Formula; Space group; System; Functional; Remark; Effective mass of electrons [m0]
tetragonal NaLaMoO₅; P4/nmm, #129; -; GGA-PBEsol; -; 6.45
rhombohedral Ge₅Si₉; R3m, #160; +0.5% (101̄0) biaxial strain; GFN1-xTB (tight binding); doubtful: the gap is so narrow that the bands may be inverted; 0.34
trigonal ordered Al₀.₅In₀.₅GaO₃; P3̄m1, #164; -; PBEsol+D3; -; 0.24
orthorhombic BaSnZr₂O₆; Pmm2, #25; -1% (001) biaxial strain; r²SCAN; -; 0.83
monoclinic Zn₃GeO₄; Cm, #8; -; rev-vdW-DF2; doubtful: it relaxed to a cell whose proportions differ from the given one's by over 8%; 0.17
tetragonal MgGeO₂; P4mm, #99; under 3 GPa; optB88-vdW; -; 0.59
monoclinic ordered Ge₁.₅Si₁.₅N₄; C2, #5; uniaxial [100] strain of +1%; GLLB-SC; -; 0.33
monoclinic Ti₄N₄SO; Cm, #8; shear strain of +2.25% between the [001] and [010] directions; GGA-PBEsol; -; 1.01
orthorhombic Ge₃Hf₃N₈; Imm2, #44; -; mBJ; -; 0.27
AlB3N3As; Imm2; on the lattice of AlB3N3P; rev-vdW-DF2; -; 0.55
rhombohedral ordered LiTa₀.₅Nb₀.₅O₃; R3̄, #148; -; GGA-PBEsol; -; 0.61
rhombohedral LaYAl₂O₆; R32, #155; +2.4% strain along [0001], no Poisson relaxation; revPBE; -; 1.32